Calculated properties

[r2SCAN+rVV10 on rescaled rev-vdW-DF2 geometries] atomic C on the TiN(100) surface, most favorable site, 1.4 C atoms nm⁻² (remark: the same calculation in rev-vdW-DF2 missed its lab check on pure metals; run without spin, though it may be magnetic): energy of adsorption per C atom from CH4 gas, releasing 2 H2 to the gas phase (negative for an exothermic reaction) = 3.53 eV
[r2SCAN] amorphous phase of In-Ga-Zn-O with 2:1:1 cation stoichiometry, In atom (bonded to 6 O; 2.29 Å from the defect) at an O vacancy (charge +2; the missing O was bonded to 1 In and 2 Ga; nearest metals Ga at 1.7 Å, Ga at 2.2 Å, In at 2.3 Å, Zn at 3.1 Å and In at 3.3 Å) (remark: such values missed their lab check, which had only other elements; a learned potential made the glass; includes a lasting rearrangement of the glass): ¹¹⁵In C_Q = 214 MHz, quadrupolar asymmetry = 0.37
[r2SCAN] Ti substituting for Sc at the Σ3 (112)[1-10] symmetric tilt grain boundary in L12 Al3Sc, 0.61 solute atoms per nm²: nearest-neighbor Ti-Al distance (shortest) = 2.70 angstrom, Bader partial charge on the Ti solute = 0.86 e, additional expansion perpendicular to the boundary plane vs. the clean boundary = -0.03 angstrom
[r2SCAN] hafnium diboride [P6/mmm], AlB2-type, (0001)[2-1-10] shear, other stress components relaxed: change in volume when sheared to 1.4% strain = 0.0 %, change in volume when sheared to 3.5% strain = 0.2 %, change in volume when sheared to 7% strain = 0.6 %, change in volume when sheared to 10.5% strain = 1.3 %, change in volume when sheared to 14% strain = 2.3 %, change in volume when sheared to 17.5% strain = 3.5 %
[r2SCAN+rVV10] antiparallel bilayer of GaSe-type GaTe sliding from AbbA BaaB to AbbA CbbC stacking, site order: bottom to top, uppercase = anion: lattice constant (fixed at the monolayer value) = 4.064 angstrom
[HSE06] monoclinic ZrO2 [P21/c], La on Zr's site next to Ta on Zr's site, charge +1, spin 1/2, about C1 symmetry, nucleus: Ta with 7 O at 1.90 to 2.33 Å, part of the defect, 2.12 Å from the atom with the most spin (remark: transition-metal guests' couplings missed their lab check; a lower, rearranged state exists; the PAW potential made test molecules' isotropic parts too large; the isotropic part lacks core polarization; in a test radical the isotropic part was over 25% off the all-electron value): isotropic hyperfine coupling constant of ¹⁸¹Ta = -69.9 MHz
[rev-vdW-DF2] SiH3 on the Si-terminated IrSi(011) surface (axes b < a < c) with a precoverage of 15.3 Si per nm², cell cross-section 1.57 nm^2 (remark: the layer is metastable): q_ads (Bader) = 0.08 e, ΔΦ (after minus before adsorption) = -0.10 eV, harmonic ν_max of the adsorbate = 2151 cm-1
[HSE06] rutile germanium dioxide [P42/mnm], aluminum-silicon pair (Al_{Ge}–Si_{Ge}), charge 0, spin 1/2, about Cs symmetry, nucleus: Si with 6 O at 1.75 to 1.94 Å, part of the defect, 1.94 Å from the atom with the most spin: integrated spin magnetization in the atom's Voronoi volume = -0.011 electrons, s-orbital spin population in the atom's PAW sphere = -0.002 electrons, p-orbital spin population in the atom's PAW sphere = -0.005 electrons, Nd↑ − Nd↓ in the atom's PAW sphere = -0.003 electrons
[HSE06] α-alumina, hafnium-hydrogen pair (Hf_{Al}–H_{i}), M_tot = 0 μ_B at q = +2, M_tot = 1 μ_B at q = +1, metastable state at q = +1 (remark: one charge is never the lowest (negative U); the pair isn't bound at some charges; such barriers missed their lab check, and real ones can be far lower): nonradiative electron capture barrier in the Marcus approximation, charge state +2 before capture = 0.02 eV
[PBEsol on HSE06 geometries] 4H-silicon carbide, chlorine-gallium pair (Cl_{C}–Ga_{Si}), 4H polytype, charge +1, spin 1/2, on the hexagonal site of C and the hexagonal site of Si, about Cs symmetry, nucleus: Si with 3 C at 1.83 Å, 1 Cl at 2.47 Å and 3 Si at 2.62 to 2.63 Å, with the most spin (remark: the isotropic part lacks core polarization): A_iso(²⁹Si) = -84.0 MHz, ²⁹Si dipolar hyperfine coupling T (A∥ = a_iso + 2T) = -37.1 MHz
[RPBE//r2SCAN+rVV10] bulk ScF3 [Pm-3m], etch reaction ScF3(s) + DME(g) → ScF3(DME)(g) (DME = 1,2-dimethoxyethane) (remark: only r2SCAN+rVV10 has a lab check's verdict): overall reaction energy, normalized per atom removed = 1.27 eV
[r2SCAN+rVV10] silicon (001) (clean, 2x1 reconstruction), band of the Si-As stretch of AsH2 bonded to Si (mixed with the motion of the slab's own bonds; one mode per cell) at the reacting site after the step AsH3(g) → AsH2* + H* (at the two atoms of one dimer (bare Si and bare Sn)), supercell cross-section 2.4 nm² (remark: not checked against measurements; the product may have lower forms; less sure, as it couples to atoms that were held): IR intensity per cell from the dynamic dipole normal to the surface = 1.2 km/mol
[r2SCAN] Ta at the [-111] Σ13 (431) symmetric tilt grain boundary in fcc Cu, solute on the Cu site 1.6 Å away from the interface plane, boundary area of 0.98 nm² per solute atom (remark: this method missed its lab check): segregation energy from substitutional solution in bulk copper (negative when the solute is bound) = -0.59 eV
[RPBE] a single Ti adatom on V(110) (remark: the same calculation in r2SCAN+rVV10 missed its lab check on metal adatoms; the slab's magnetism may be an artefact): Eb of the adatom relative to the free atom (negative = bound) = -4.432 eV
[PBEsol on HSE06 geometries] quartz (silica) [P3221], aluminum-gallium pair (Al_{Si}–Ga_{Si}), charge -1, spin 1/2, about C1 symmetry, nucleus: Al with 4 O at 1.70 to 1.82 Å, part of the defect, 1.82 Å from the atom with the most spin: e²qQ/h of ²⁷Al = 10.2 MHz, integrated spin magnetization in the atom's Voronoi volume = -0.008 electrons
[r2SCAN+rVV10] amorphous Si2N2O surface with 1.7 NH2/nm², 3.4 OH/nm² and 3.4 NH/nm², etch step (*NH)(*O)Si(OH)2 + H2O(g) + H2O(g) → (*NH)Si(OH)3 + *OH + H2O(g) (H2O breaking the Si-O back bond, with a second H2O as the proton's relay; once the site has reacted with 1 H2O), Si center with bond distances of 1.62, 1.63 and 1.66 Å to O and 1.71 Å to N before reaction, 1.66 Å bond cleaved, 1.18 nm² simulation cell (remark: its edge-sharing tetrahedra may be unusually reactive; one patch of a glass that a learned potential made; one site of one small amorphous model; the surface is metastable, as it has a lower form): highest occupied eigenvalue of the reacted slab, referenced to the vacuum level, with no gas-phase products present = -5.29 eV, position of the slab's lowest empty electronic level after the step and loss of any gaseous product (vacuum level set to zero) = -0.89 eV, change in supercell dipole along the outward surface normal, from the pre-reaction surface to the post-reaction surface free of gaseous products = 0.02 e Å
[HSE06 on r2SCAN geometries] a-GaZnO (Ga:Zn = 2:1), O atom (bonded to 1 Ga and 3 Zn at 1.84 to 2.10 Å), no defects, quench #6 (remark: such values missed their lab check; a learned potential made the glass): oxygen-17 quadrupolar coupling C_Q = -2.77 MHz
[r2SCAN] HfO2 [Pca21], Ti on Hf's site next to interstitial O, charge +2, at a 3-fold site of O, C1 symmetry: d_min(O–O) at the defect = 1.456 angstrom, O–O distance, 2nd shortest at the defect = 1.479 angstrom, net spin magnetic moment = 0 Bohr magnetons
[r2SCAN] amorphous phase of In-Ga-Zn-O with 3:2:1 cation stoichiometry, In atom (bonded to 5 O; 2.68 Å from the defect) at interstitial H (charge -1; as H on metal; nearest metals In at 1.9 Å, In at 2.2 Å, In at 2.7 Å, In at 2.8 Å and Ga at 2.9 Å) (remark: not checked against measurements; a learned potential made the glass; usually not the lowest form at this charge; without the cell's charged background, about 0.2 eV higher per unit of positive charge; with the core hole its sign may differ): In 1s binding energy shift in the initial-state approximation, relative to the In mean in the pristine film = 0.62 eV, defect-induced initial-state shift in the In 1s binding energy of the same atom = 0.21 eV
[TASK] Si_Hf near the interface of amorphous SiO2 capped with orthorhombic Hf0.5Zr0.5O2(100), 6.3 Å into orthorhombic Hf0.5Zr0.5O2 from interface 1, site bonded to 7 O (remark: one site in one model; a metastable level in HSE06; the same calculation in HSE06 missed its lab check): Et − EV (+1/0, o-Hf0.5Zr0.5O2) = 0.32 eV, Et − EV (0/-1, o-Hf0.5Zr0.5O2) = 4.88 eV, Et − EV (-1/-2, o-Hf0.5Zr0.5O2) = 4.90 eV
[harmonic transition-state theory on r2SCAN+rVV10//rev-vdW-DF2] loss of one F atom from adsorbed MoF6 to the Mo(110) surface, leaving MoF5* and F*, at a CO precoverage of 10.7 per nm², cell cross-section 1.12 nm^2 (remark: the same calculation in rev-vdW-DF2 missed its lab check on clean surfaces' barriers; may be too fast, as any rise to the separated fragments isn't counted): log10 of the forward rate coefficient in s⁻¹ at 200 °C = 9.4, log10 of the forward rate coefficient in s⁻¹ at 300 °C = 9.9, log10 of the forward rate coefficient in s⁻¹ at 400 °C = 10.2
[harmonic transition-state theory on RPBE//rev-vdW-DF2] SiHI3(a) → SiI3(a) + H(a) on the Si-terminated (110) face of Mo5Si3 (remark: it probably has a faster way to split; DFT didn't follow the whole path): lg(k_rev/s⁻¹) at 300 °C, site-normalised, unit coverages = 0.7, log10 of the reactive uptake coefficient per gas-surface collision at T = 300 °C = -11.5
[HSE06] β-silicon nitride, hafnium-oxygen pair (Hf_{Si}–O_{i}), M_tot = 1 μ_B at q = -1, M_tot = 0 μ_B at q = -2, metastable state at q = -1 (remark: one charge is never the lowest (negative U); such values missed their lab check): spectral width of the emission at T = 0 K (e⁻ capture, initial q = -1) = 0.61 eV, emission linewidth at 0 K for hole capture by the -2 charge state = 0.56 eV
[r2SCAN] rs-AlN with 25 cation% Dy, fully relaxed Al36Dy12N48 supercell, one special quasi-random structure (remark: not checked against measurements): lattice constant a = 4.370 angstrom
[LAK on r2SCAN geometries] amorphous Ga-Zn oxide (Ga:Zn = 1:2), Ga atom (bonded to 4 O; 3.72 Å from the defect) at an O vacancy (charge +2; the missing O was bonded to 1 Ga and 3 Zn; nearest metals Zn at 2.3 Å, Zn at 2.4 Å, Zn at 2.7 Å, Ga at 3.0 Å and Ga at 3.5 Å) (remark: such values missed their lab check; a learned potential made the glass): ⁷¹Ga quadrupole coupling C_Q (eQV_zz/h) = -20.0 MHz
[HSE06] interstitial H near the SiO2/GaN interfaces on both polar faces, 1.8 Å into the amorphous SiO2 from interface 1, the Ga face, (0001), of GaN against SiO2, bonded to 1 O at charge +1, bonded to 1 Ga at charge -1 (remark: one site in one model; this method missed its lab check; includes rebonding): configuration coordinate displacement ΔQ for the +1/-1 transition = 9.3 amu^½ Å
[ωB97M-V/SMD//B3LYP-D4] Si(CH2CH2CF3)(CH3)2-OSiH3(aq), unreacted, with the bond to be attacked shown as a dash: bond order (Wiberg) of the Si–O linkage to the departing fragment = 0.71, central Si atomic charge (IAO) = 1.59 e, charge of the departing O atom in the intrinsic atomic orbital basis = -1.00 e, HOMO energy = -10.181 eV, E_LUMO (possibly a diffuse state) = 0.940 eV
[r2SCAN] zinc-blende GaP [F-43m], Pd on Ga's site, net spin 1 μB at charge -2 and 0 μB at charge -3 (remark: such barriers missed their lab check, and real ones can be far lower): classical electron capture barrier at charge -2 from the configuration coordinate diagram = 0.00 eV, nonradiative electron capture barrier in the Marcus approximation, charge state -2 before capture = 0.00 eV
[HSE06 on r2SCAN geometries] amorphous phase of In-Ga-Zn-O with 1:4:1 cation stoichiometry, O atom (bonded to 3 Ga; 1.60 Å from the defect) at interstitial H (charge +1; as a hydroxyl; nearest metals Ga at 2.3 Å, Ga at 2.4 Å, Ga at 2.7 Å, Ga at 3.0 Å and Ga at 3.0 Å) (remark: such values missed their lab check; a learned potential made the glass): oxygen-17 quadrupolar coupling C_Q = 3.47 MHz
[rev-vdW-DF2] AlN(10-10) passivated with one OH group on every outermost Al and one H atom on every outermost N, band of the bend of OH bonded to Al (mixed with the Al-O stretch of OH bonded to Al; 4 modes per cell) at the reacting site before the step O-H* + MoO2Cl2 → O-MoO2Cl* + HCl, supercell cross-section 0.9 nm² (remark: not checked against measurements): IR intensity per cell from the dynamic dipole normal to the surface = 74 km/mol
[HSE06] hafnon (hafnium silicate), lanthanum-vacancy pair (La_{Hf}–V_{O}), charge +2, spin 1/2, about C1 symmetry, nucleus: O with 1 Si at 1.60 Å, 1 Hf at 2.13 Å and 1 La at 2.43 Å, 2.41 Å from the atom with the most spin (remark: the defect's images may have set the spin's place): ¹⁷O Fermi contact term = -5.60 MHz, ¹⁷O anisotropic HFCC A_aniso (A∥ = A_iso + 2A_aniso) = -16.3 MHz, electric quadrupole interaction constant eQV_zz/h of O-17 = 3.60 MHz, η_EFG = 0.54, integrated spin magnetization in the atom's Voronoi volume = 0.089 electrons, s-orbital spin population in the atom's PAW sphere = 0.001 electrons
[PBE0-D3(BJ) on r2SCAN+rVV10 geometries] SiBCN (amorphous, 8 at% H, model formula Si28B24N54C8H10), reaction Si-C + CH3OH → Si-OCH3 + H-C of one molecule with one Si-C bond, one representative site, d(Si–C) = 1.9 Å, attacked Si bound to 3 N + 1 C, leaving C to 2 B + 2 Si, ∠Si–C–X = 99°, 107°, 119° (remark: barely checked against measurements; the glass is a bond-switching model; other bonds change too; this glass's gap and easiest reactions may be those of defects; probably about 0.2 eV too low, to judge by coupled cluster on molecules; the highest of 2 saddles): transition state energy ETS (referenced to the free gas and pristine glass) = 5.86 eV